First-principles data

With r²SCAN, we obtain for Cs₂GeHgSe₄ [I4̄2m, no. 121] (remark: doubtful) a conduction-band effective mass of 0.53 m0.

Calculations on Ba₂Ga₃In₂Si₃ [C2, no. 5] with r²SCAN yield a D(E) averaged from about 0.4 eV below to about 0.4 eV above EF of 0.310 states/eV per atom.

With PBEsol, we obtain for F₆PdRb₂ [P3̄m1, no. 164] a formation enthalpy of -2.1 eV atom⁻¹.

Calculations on LaSbScTe [R3m, no. 160] with r2SCAN+SOC yield a mean atomic volume of 30 Å^3/atom.

Calculations on ordered GaP₀.₈Sb₀.₂ [R3m, no. 160] with HSE06 yield a conduction-band effective mass of 0.17 m0.

Calculations on CaCu₂Zn₂ [I4/mmm, no. 139] with r²SCAN yield a formation enthalpy of -0.2 eV atom⁻¹.

Calculations on Bi₂Sr₂Zn [Cmc2₁, no. 36] with SOGGA11 yield a mean atomic volume of 36 Å^3/atom.

With HSE06, we obtain for Ca₈GeP₂Sn [I4/mmm, no. 139] (at 1 GPa) a frequency of the lowest Γ-point optical mode (negative values denote imaginary frequencies) of 75.80 cm^-1.